Relaxed structures from a DFT study of a Ge dangling bond (backed by three Si) near the interface of SiO2 on relaxed Si0.75Ge0.25(001)

They can include metastable forms and reference structures, such as a clean host or a free molecule. Learned potentials proposed many of the starting structures, and made any amorphous part.

A reaction's end (Ge24H6NO72Si112, net moment 1 μB), relaxed in HSE06:
215
Lattice="10.9898 0 0 0 10.9898 0 0.0872 0.6446 30.3031" pbc="T T T"
H 2.707 8.319 0.023
O 10.574 5.264 0.128
O 10.883 0.387 0.334
O 5.238 9.062 0.433
O 3.459 10.912 0.382
Ge 1.715 7.307 0.582
Ge 6.529 1.087 0.707
Si 4.673 4.738 0.741
Si 0.951 1.534 0.847
Si 6.553 6.261 0.786
Si 9.877 10.183 0.842
Si 9.49 4.375 0.936
Si 2.718 0.383 1.819
Si 5.734 8.216 1.767
Si 5.583 2.952 1.945
Si 2.868 5.696 1.922
Si 0.105 8.493 1.951
Si 8.234 0.162 2.138
Si 10.827 2.974 2.203
Si 8.2 5.664 2.3
Si 4.155 1.598 3.256
Si 1.444 4.336 3.291
Si 4.186 7.105 3.264
Si 9.682 7.157 3.347
Si 6.92 9.638 3.312
Si 1.531 9.825 3.257
Si 9.537 1.567 3.52
Si 6.923 4.156 3.497
Ge 5.493 0.111 4.605
Si 2.812 2.972 4.649
Ge 0.056 0.134 4.673
Ge 5.487 5.643 4.681
Ge 0.045 5.696 4.678
Si 8.336 8.442 4.745
Si 2.851 8.471 4.652
Si 8.274 2.912 4.901
Ge 6.864 1.483 6.139
Ge 1.446 1.579 6.063
Si 4.124 4.293 6.102
Si 9.681 4.32 6.133
Ge 6.938 7.031 6.088
Ge 1.456 7.1 6.072
Si 4.154 9.79 6.085
Si 9.675 9.787 6.123
Si 2.814 0.17 7.45
Si 5.532 8.441 7.434
Si 0.055 2.946 7.456
Si 5.493 2.929 7.463
Si 2.792 5.673 7.456
Si 8.311 5.661 7.483
Si 0.045 8.436 7.477
Si 8.315 11.138 7.483
Si 4.139 1.566 8.819
Si 9.666 1.571 8.8
Si 1.434 4.291 8.805
Si 6.929 4.266 8.799
Si 4.157 7.072 8.783
Si 9.647 7.066 8.819
Si 1.449 9.788 8.813
Si 6.926 9.774 8.8
Si 8.319 2.932 10.166
Si 2.806 2.953 10.171
Ge 11.008 5.64 10.175
Ge 5.519 5.66 10.15
Si 2.821 8.43 10.175
Si 8.28 8.438 10.165
Ge 0.051 11.167 10.187
Ge 5.541 11.164 10.178
Si 9.629 9.779 11.538
Ge 1.457 1.602 11.607
Ge 6.955 1.586 11.599
Si 4.149 4.294 11.562
Si 9.642 4.267 11.587
Ge 1.44 7.028 11.569
Ge 6.911 7.064 11.574
Si 4.172 9.781 11.568
Si 5.552 3.008 12.937
Si 8.281 5.65 12.922
Si 10.972 8.396 12.87
Si 2.863 11.174 12.935
Si 8.335 11.151 12.95
Si 0.044 2.97 12.99
Si 2.789 5.607 12.966
Si 5.502 8.422 12.964
Si 1.379 9.778 14.12
Si 4.258 1.598 14.276
Si 9.659 1.592 14.306
Si 6.878 4.4 14.338
Si 4.079 7.048 14.293
Si 9.654 6.985 14.261
Si 6.974 9.741 14.266
Si 1.443 4.273 14.409
Si 2.639 8.418 15.547
Si 8.288 3.012 15.608
Si 8.341 8.376 15.624
Ge 0.083 11.142 15.606
Ge 5.685 11.176 15.635
Si 2.827 2.828 15.718
Ge 0.061 5.729 15.784
Ge 5.469 5.809 15.768
Ge 3.751 10.149 16.676
Si 2.017 0.826 16.814
Si 10.12 9.347 16.822
Si 7.113 1.584 16.992
Si 0.871 7.701 16.952
Ge 9.754 4.133 17.147
Si 4.198 4.234 17.053
Si 6.896 7.245 17.116
H 10.761 3.07 17.608
O 8.338 0.977 17.931
O 7.543 6.119 18.088
H 3.94 9.749 18.131
Si 5.459 2.627 18.242
O 3.274 5.058 18.178
O 6.317 8.383 18.165
O 9.727 9.778 18.372
O 1.842 0.688 18.48
O 4.337 1.497 18.648
O 1.088 7.585 18.606
Si 8.73 5.399 18.904
Si 8.833 10.931 19.061
O 0.868 5.102 19.307
Si 2.903 1.506 19.39
O 2.242 2.957 19.396
Si 2.363 4.531 19.406
O 9.746 6.555 19.445
Si 6.457 9.047 19.632
O 6.046 3.142 19.665
Si 0.356 6.595 19.652
O 7.485 10.283 19.676
O 9.711 0.687 20.218
O 8.057 4.71 20.217
O 5.007 9.575 20.157
Si 6.609 4.198 20.721
O 6.977 7.973 20.744
O 2.966 4.927 20.842
O 3.161 1.057 20.911
O 5.534 5.396 20.857
O 3.795 7.383 20.892
O 0.736 6.911 21.187
Si 4.108 5.888 21.408
Si 4.2 8.866 21.375
Si 10.288 11.319 21.689
O 2.887 9.667 21.844
O 0.883 0.513 21.935
O 9.999 9.751 21.909
O 6.774 3.437 22.129
Si 2.462 11.215 22.093
Si 6.736 8.033 22.346
O 5.273 8.698 22.6
Si 0.434 6.652 22.745
O 9.497 1.171 22.816
O 6.855 6.548 22.945
O 4.035 5.841 23.018
O 10.132 7.51 23.145
O 7.836 8.928 23.094
O 10.924 5.165 23.15
Si 9.438 8.939 23.168
O 3.004 0.622 23.565
Si 6.372 3.09 23.644
O 1.752 6.99 23.629
O 5.027 2.223 23.748
Si 9.091 1.856 24.214
Si 3.097 6.326 24.242
O 7.522 2.165 24.27
O 9.921 3.202 24.397
Si 7.04 5.879 24.4
O 6.222 4.481 24.468
Si 10.035 4.791 24.453
Si 3.951 1.401 24.617
O 8.595 5.511 24.556
O 9.815 9.548 24.582
O 2.782 5.043 25.155
O 3.888 7.401 25.154
O 3.051 2.461 25.428
O 9.39 0.938 25.503
O 6.482 6.941 25.5
O 4.657 11.437 25.74
O 10.806 5.196 25.806
Si 10.047 10.5 25.816
O 0.654 10.625 26.013
Si 3.15 3.873 26.185
Si 5.122 7.522 26.197
O 5.211 9.065 26.684
O 4.588 4.072 26.901
Si 4.483 10.47 27.039
O 9.379 9.882 27.157
O 2.902 10.283 27.306
O 2.127 3.881 27.408
Si 10.551 5.143 27.388
Si 1.415 10.86 27.417
O 4.876 6.614 27.512
O 1.305 1.431 27.748
O 9.049 5.649 27.743
O 10.686 3.618 27.978
Si 5.114 5.1 28.03
O 0.64 6.157 28.052
O 6.684 4.703 28.183
Si 1.155 2.94 28.258
O 5.071 11.084 28.45
H 7.044 2.267 28.504
O 0.618 10.023 28.545
Si 10.052 9.551 28.589
Si 7.926 5.466 28.883
O 10.075 8.005 28.982
H 8.11 1.122 29.067
N 7.641 2.001 29.282
H 8.331 2.745 29.409
Si 0.293 6.986 29.408
O 4.405 4.955 29.47
O 7.364 6.829 29.563
O 9.234 10.37 29.72
O 1.54 2.987 29.813
O 8.537 4.472 30.044
Si 5.002 11.151 30.1

A reaction's end (Ge24H6NO72Si112, net moment 1 μB), relaxed in HSE06:
215
Lattice="10.9898 0 0 0 10.9898 0 0.0872 0.6446 30.3031" pbc="T T T"
H 2.703 8.326 0.023
O 10.622 5.221 0.151
O 10.971 0.343 0.294
O 5.197 9.061 0.404
O 3.359 10.832 0.412
Ge 6.394 1.133 0.467
Ge 1.709 7.316 0.574
Si 4.701 4.75 0.731
Si 0.955 1.54 0.839
Si 6.584 6.298 0.758
Si 9.906 10.204 0.82
Si 9.484 4.361 0.925
H 8.496 1.691 1.255
Si 5.767 8.263 1.724
Si 2.693 0.386 1.845
Si 5.591 2.921 1.926
Si 2.888 5.723 1.918
Si 0.121 8.507 1.971
Si 8.331 0.37 2.052
Si 10.83 2.968 2.212
Si 8.215 5.68 2.285
Si 6.954 9.766 3.218
Si 4.148 1.619 3.255
Si 1.459 4.342 3.272
Si 4.245 7.113 3.255
Si 9.694 7.164 3.346
Si 1.55 9.817 3.294
Si 6.96 4.134 3.464
Si 9.651 1.541 3.611
Ge 5.517 0.149 4.599
Si 2.818 2.98 4.661
Ge 5.538 5.639 4.683
Ge 0.068 5.707 4.68
Si 2.899 8.458 4.666
Si 8.339 8.51 4.694
Ge 0.146 0.126 4.773
Si 8.315 2.913 4.907
Ge 6.89 1.501 6.142
Ge 1.503 1.602 6.12
Si 4.15 4.302 6.102
Si 9.704 4.336 6.141
Ge 1.481 7.102 6.075
Ge 6.972 7.071 6.061
Si 4.195 9.804 6.084
Si 9.69 9.787 6.139
Si 5.564 8.447 7.439
Si 2.863 0.181 7.479
Si 8.328 0.159 7.495
Si 5.519 2.936 7.474
Si 0.075 2.958 7.479
Si 2.814 5.681 7.465
Si 8.332 5.694 7.48
Si 0.067 8.434 7.488
Si 4.179 1.574 8.845
Si 9.683 1.578 8.813
Si 1.457 4.301 8.821
Si 6.951 4.289 8.798
Si 4.181 7.08 8.788
Si 9.673 7.071 8.836
Si 1.47 9.798 8.818
Si 6.948 9.779 8.814
Si 8.333 2.945 10.17
Si 2.827 2.956 10.185
Ge 0.038 5.644 10.191
Ge 5.539 5.669 10.16
Si 2.838 8.434 10.181
Si 8.302 8.443 10.179
Ge 0.071 11.173 10.197
Ge 5.571 11.167 10.2
Si 9.65 9.786 11.549
Ge 1.473 1.606 11.618
Ge 6.978 1.596 11.608
Si 4.167 4.302 11.571
Si 9.657 4.272 11.596
Ge 1.457 7.035 11.578
Ge 6.928 7.07 11.584
Si 4.188 9.785 11.576
Si 5.566 3.011 12.944
Si 8.296 5.653 12.931
Si 10.988 8.399 12.88
Si 2.875 11.174 12.944
Si 0.056 2.972 13
Si 2.802 5.612 12.974
Si 5.515 8.426 12.972
Si 8.353 11.157 12.959
Si 1.391 9.779 14.131
Si 4.27 1.599 14.279
Si 9.672 1.595 14.318
Si 6.891 4.402 14.343
Si 9.668 6.987 14.27
Si 4.088 7.052 14.299
Si 6.987 9.746 14.27
Si 1.451 4.278 14.414
Si 8.297 3.013 15.615
Si 2.648 8.417 15.558
Si 8.348 8.377 15.628
Ge 0.089 11.14 15.614
Ge 5.695 11.178 15.636
Si 2.833 2.825 15.713
Ge 0.069 5.728 15.796
Ge 5.476 5.807 15.765
Ge 3.763 10.151 16.677
Si 2.026 0.822 16.812
Si 10.124 9.346 16.831
Si 7.116 1.586 16.996
Si 4.197 4.233 17.042
Si 0.878 7.702 16.966
Si 6.895 7.243 17.111
Ge 9.76 4.13 17.157
H 10.766 3.063 17.61
O 8.338 0.975 17.934
O 7.543 6.11 18.071
H 3.954 9.757 18.132
Si 5.455 2.63 18.235
O 3.264 5.063 18.152
O 6.308 8.373 18.159
O 9.724 9.778 18.377
O 1.848 0.677 18.474
O 4.338 1.497 18.645
O 1.09 7.587 18.618
Si 8.726 5.401 18.903
Si 8.822 10.925 19.067
O 0.858 5.098 19.28
Si 2.901 1.506 19.384
O 2.235 2.954 19.356
Si 2.353 4.528 19.38
O 9.742 6.561 19.428
O 6.041 3.164 19.645
Si 6.444 9.036 19.629
Si 0.349 6.587 19.652
O 7.467 10.275 19.663
O 4.992 9.564 20.147
O 9.686 0.676 20.232
O 8.046 4.724 20.216
Si 6.592 4.218 20.712
O 6.966 7.964 20.738
O 2.957 4.915 20.815
O 5.517 5.416 20.838
O 3.149 1.067 20.906
O 3.759 7.382 20.876
O 0.716 6.87 21.193
Si 4.083 5.889 21.392
Si 4.179 8.859 21.366
Si 10.269 11.31 21.703
O 2.872 9.671 21.825
O 0.866 0.518 21.911
O 9.998 9.742 21.932
O 6.741 3.448 22.11
Si 2.442 11.217 22.082
Si 6.722 8.022 22.342
O 5.253 8.678 22.586
Si 0.392 6.613 22.75
O 9.481 1.162 22.827
O 6.854 6.54 22.942
O 3.999 5.83 22.998
O 10.087 7.477 23.123
O 7.814 8.932 23.08
O 10.879 5.126 23.153
Si 9.418 8.919 23.178
O 2.967 0.621 23.555
Si 6.329 3.092 23.621
O 1.708 6.957 23.631
O 4.985 2.223 23.709
Si 9.038 1.831 24.226
O 7.478 2.167 24.234
Si 3.067 6.31 24.231
O 9.892 3.16 24.446
O 6.177 4.479 24.448
Si 7.019 5.862 24.4
Si 10.009 4.752 24.472
Si 3.925 1.398 24.599
O 8.568 5.474 24.572
O 9.791 9.491 24.606
O 3.863 7.399 25.117
O 2.774 5.033 25.155
O 3.039 2.458 25.42
O 9.25 0.875 25.498
O 6.454 6.924 25.492
O 4.635 11.425 25.703
O 10.809 5.176 25.802
Si 9.963 10.472 25.834
O 0.559 10.698 26.006
Si 3.152 3.865 26.185
Si 5.088 7.513 26.172
O 5.189 9.056 26.638
O 4.591 4.069 26.893
Si 4.416 10.437 26.981
O 9.339 9.817 27.174
O 2.83 10.211 27.167
O 2.14 3.865 27.414
Si 10.573 5.112 27.389
Si 1.377 10.845 27.385
O 4.811 6.618 27.488
O 9.086 5.647 27.744
O 1.367 1.404 27.787
O 10.705 3.586 27.97
Si 5.118 5.114 28.007
O 6.695 4.792 28.117
O 0.677 6.111 28.061
Si 1.173 2.919 28.265
H 6.951 1.808 28.385
O 4.913 11.034 28.419
O 0.603 9.987 28.512
Si 10.04 9.502 28.595
Si 7.938 5.486 28.861
O 10.095 7.947 28.971
N 7.46 1.923 29.248
H 8.137 2.664 29.188
Si 0.309 6.943 29.407
O 4.44 4.969 29.467
O 7.386 6.862 29.545
O 1.558 3.004 29.824
O 9.267 10.26 29.78
O 8.521 4.513 30.042
Si 4.894 11.136 30.058
